We ran r2SCAN meta-GGA on Rb$_{2}$UO$_{4}$ (rubidium uranate) in No. 139 (temperature: 600 K) and found that its a-axis lattice thermal conductivity is 2.2 W/(m·K), its lattice thermal conductivity κ$_{l}$ in the b direction is 2.2 W/(m·K) and its c-axis lattice thermal conductivity is 1.0 W/(m·K).